DFT-PBEsol gives CSi$_{3}$O$_{8}$ in Cmmm, No. 65 a lowest ω$_{opt}$(Γ) (< 0 if imaginary) of -652.9 cm⁻¹ and a relative permittivity ε$_{r}$ (electronic contribution, averaged over directions) of 4.259.

DFT-PBEsol gives ordered Sn$_{0.5}$Si$_{0.5}$O$_{2}$ in Cmmm, No. 65 (+1.6% biaxial strain in the (001) plane) a lowest ω$_{opt}$(Γ) (< 0 if imaginary) of 145.4 cm⁻¹.

DFT-PBEsol gives ordered Hf$_{0.5}$Ti$_{0.5}$O$_{2}$ in P2$_{1}$/c, No. 14 (-2% uniaxial strain along [100]) a lowest ω$_{opt}$(Γ) (< 0 if imaginary) of -145.0 cm⁻¹.

PET-MAD-S 1.6+D3(BJ) (machine-learned potential) gives ordered Ga$_{0.5}$Al$_{0.5}$P in P3m1, No. 156 (on the lattice of GaAlAs2) a lowest ω$_{opt}$(Γ) (< 0 if imaginary) of 103.0 cm⁻¹.

DFT (LDA) gives KNbCl6 in F-43m (+1.6% biaxial strain in the (001) plane) a lowest ω$_{opt}$(Γ) (< 0 if imaginary) of -35.69 cm⁻¹.

PET-OMat-S (machine-learned potential) predicts that NiSi in Pmmn (+2.4% uniaxial strain along [010], other dimensions held) has a lowest ω$_{opt}$(Γ) (< 0 if imaginary) of 173.9 cm⁻¹.

DFT-PBEsol gives ordered Mg$_{0.5}$Zn$_{0.5}$S$_{0.25}$Se$_{0.75}$ in P3m1, No. 156 (-0.5% biaxial strain in the (0001) plane) a lowest ω$_{opt}$(Γ) (< 0 if imaginary) of 39.55 cm⁻¹, a relative permittivity ε$_{r}$ (electronic contribution, averaged over directions) of 5.703 and a mean long-wavelength refractive index of 2.388.

PET-OMat-S (machine-learned potential) gives IrNi$_{4}$Si$_{10}$ in Immm, No. 71 a lowest ω$_{opt}$(Γ) (< 0 if imaginary) of 70.34 cm⁻¹.

DFT (LDA) predicts that CdZn3O4 in C2/m (on the lattice of MgZn3O4) has a lowest ω$_{opt}$(Γ) (< 0 if imaginary) of 118.9 cm⁻¹.

SevenNet-l3i5 (machine-learned potential) predicts that TaNbS$_{5}$ in Pmn2$_{1}$, No. 31 (remark: doubtful: it relaxed to a cell whose proportions differ from the given one's by over 8%) has a lowest ω$_{opt}$(Γ) (< 0 if imaginary) of 19.00 cm⁻¹.

PBE+D3(BJ) predicts that Mg$_{2}$ZnCl$_{6}$ in C2/m, No. 12 (-1% biaxial strain in the (100) plane) has a lowest ω$_{opt}$(Γ) (< 0 if imaginary) of 81.63 cm⁻¹, a relative permittivity ε$_{r}$ (electronic contribution, averaged over directions) of 3.130 and a mean long-wavelength refractive index of 1.769.

PET-OMat-S (machine-learned potential) predicts that PbGe3 in Cmcm (on the lattice of SnGe3) has a lowest ω$_{opt}$(Γ) (< 0 if imaginary) of 22.94 cm⁻¹.

DFT-r2SCAN predicts that beta-MoSi$_{2}$ (+2% biaxial strain in the (0001) plane) has a lowest ω$_{opt}$(Γ) (< 0 if imaginary) of 196.0 cm⁻¹.

DFT-PBE gives Te-I (+2% biaxial strain in the (0001) plane) a lowest ω$_{opt}$(Γ) (< 0 if imaginary) of 81.05 cm⁻¹.

DFT-PBE predicts that zincblende ZnO (-1.5% biaxial strain in the (111) plane, other dimensions held) has a lowest ω$_{opt}$(Γ) (< 0 if imaginary) of 381.9 cm⁻¹.

PET-OMat-S (machine-learned potential) predicts that Mn3Co2RuGe6 in Cmmm has a lowest ω$_{opt}$(Γ) (< 0 if imaginary) of -113.3 cm⁻¹.